DFT results

According to r2SCAN meta-GGA, PtSnO4 (space group Pnma) has a net moment of 0.00 μB/atom.

According to Meep, on r²SCAN with the gap of HSE06, AcRhO3 (space group Pnma) has a wire-grid extinction ratio at 193 nm of 36.4 dB and a wire-grid transmittance at 193 nm of 28 %.